Simulation summary

Calculations on the (10-11) surface plane of Li2NbF6 in No. 162 (12.5 Å film) with SevenNet-0 (machine-learned potential) yield a surface energy of 0.37 J/m2.
Calculations on the (010) surface plane of La2PdGe2 in No. 12 (6.6 Å film) with HSE yield a density of states within about 0.2 eV of the Fermi level of 0.486 states/eV per atom.
Calculations on ZrNbO4 in No. 109 with SevenNet-0 (machine-learned potential) yield an elastic constant C44 of 57.08 GPa, a Poisson's ratio (Hill average) of 0.364, a longitudinal speed of sound in a polycrystal of 7.213 km/s, a transverse speed of sound in a polycrystal of 3.337 km/s and an elastic Debye temperature of 477.8 K.
Calculations on La_Sr (12-fold site) in Ba11Sr3 in No. 12 (1 in 6) with GGA-PBEsol yield a substitution energy of 0.60 eV.
With HSE, we obtain for the (10-11) surface plane of tungsten dinitride (WN2) in No. 181 (7.9 Å film) (remark: doubtful: it includes the strain energy of another functional's geometry) a surface energy of 1.63 J/m2.
Calculations on the (001) surface plane of Ca2CdO3 in No. 71 (15.0 Å film) with r²SCAN yield a surface energy of 1.63 J/m2.
With HSE06+D3, we obtain for AgSbOS in No. 129 a calculated band gap of 0.91 eV.
With HSE, we obtain for a (001) film of AlSn4 (about 13 Å thick) a work function of 4.29 eV.
With EAM (force field), we obtain for Mg8NiPd5Cu2 in No. 10 a volume of 17.7 Å³/atom.
Calculations on GaAl2N3 in No. 9 with HSE yield a shortest distance between two atoms of 1.883 Å.
Calculations on Sn3CuAg2 in R-3c with HSEsol yield a density of states within about 0.4 eV of the Fermi level of 0.307 states/eV per atom and an energy of mixing from SnCu and SnAg in the P63/mmc structure of 24.27 meV/atom.
Calculations on IrPtGe2 in P21/m with PET-MAD-S 1.6 (machine-learned potential) yield a volume of 16.2 Å³/atom.
Calculations on Ba4NiSbO8 in No. 65 with SOGGA11 yield a calculated widest gap near the Fermi level of 2.114 eV and a calculated gap between filled and empty levels of 0.210 eV.
Calculations on Mo_Mg in magnesium acetylide (MgC2) in No. 136 (1 in 16) with DD-r2SCANH (remark: doubtful) yield a calculated widest gap near the Fermi level of 2.580 eV.
With r2SCAN+rVV10, we obtain for Pb_In (12-fold site) in LaAuIn5 in No. 123 (1 in 20) a density of states within about 0.4 eV of the Fermi level of 0.422 states/eV per atom.
Calculations on MgVGaO4 in No. 74 with optPBE-vdW yield a density of states within about 0.4 eV of the Fermi level of 0.356 states/eV per atom, a spin polarisation near the Fermi level of 95.35 % and a largest spin moment on one atom of 1.795 μB.
Calculations on the (010) surface of In2PSb in P21/m (11.0 Å film) with MS0 yield a work function of 4.24 eV.
With optB88-vdW, we obtain for Cd_In in Y2ScInN4 in No. 25 (1 in 4) (remark: doubtful: the moment doesn't fit the electron count, so bands are partly filled on this k-mesh) a net spin moment of the cell of 0.529 μB and a largest spin moment on one atom of 0.066 μB.
With HSE, we obtain for Hf substituting for Y (next to 12 Y) in CaY3 in P-6m2 (1 in 27) a density of states within about 0.4 eV of the Fermi level of 1.220 states/eV per atom.
With optB86b-vdW, we obtain for the (001) surface plane of plutonium monoantimonide (PuSb) in No. 225 (6.1 Å film) (remark: doubtful: it includes the strain energy of another functional's geometry) a surface energy of 0.83 J/m2.
Calculations on the (010) surface of Sr2Ag2Ge in C2/c (8.9 Å film) with GGA-PBEsol yield a work function of 2.94 eV.
With r²SCAN, we obtain for Sr2Ba3CaN2Sb2 in No. 69 a density of 4.996 g/cm³, a mean distance to the nearest neighbour of 2.821 Å, a lattice constant a of 10.38 Å, a lattice constant b of 10.52 Å, a lattice constant c of 10.94 Å and a mean distance from Ca to its 2 nearest neighbours of 2.442 Å.
Calculations on Au_Pd^{0} (next to 4 Au, 6 Pd and 2 Sb) in Pd5Au2Sb in No. 12 (32-atom cell) with GGA-PBEsol yield a density of states within about 0.4 eV of the Fermi level of 0.455 states/eV per atom.
Calculations on the (110) surface plane of copper metavanadate (CuV2O6) in No. 2 (12.8 Å film) with EV93 yield a largest spin moment on one atom of 0.600 μB.
With PET-OMat-S (machine-learned potential), we obtain for YGa4 in No. 74 a bulk modulus of 66 GPa.
Calculations on the (100) surface plane of silver thioarsenate (Ag3AsS4) in No. 121 (14.1 Å film) with DFT-LDA yield an ionization energy of 5.87 eV.
With HSE, we obtain for Fe_Pt (next to 3 Ca, 3 In, 1 La and 4 Pt) in CaLaPt4In2 in No. 187 (1 in 16) (remark: doubtful) a substitution energy of 1.87 eV.
With HSE, we obtain for HfCo2P2 in No. 164 a density of states within about 0.4 eV of the Fermi level of 0.477 states/eV per atom.
With HSE, we obtain for Bi_Sn in a sheet of TiNiSnS3 (1 in 6) (remark: doubtful) a work function of 4.45 eV.
With SCAN+rVV10, we obtain for V_Te^{0} (next to 4 Sc) in CsSc3Cu2Te6 in No. 12 (36-atom cell) (remark: doubtful: the moment doesn't fit the electron count, so bands are partly filled on this k-mesh) a net spin moment of the cell of 1.245 μB and a largest spin moment on one atom of 0.140 μB.
With DFT-LDA, we obtain for a (100) thin film of InAlO3 (about 10 Å thick (on the ordered crystal's own axes), with S for the outermost O) an electron affinity of 5.09 eV.
Calculations on Bi_Pd in PdSnF6 in No. 163 (25% Bi) with r²SCAN yield a lattice constant a of 5.224 Å, a lattice constant c of 10.00 Å, a mean distance from the doped site to its 6 nearest neighbours of 2.276 Å and a change in volume per atom of 6.267 %.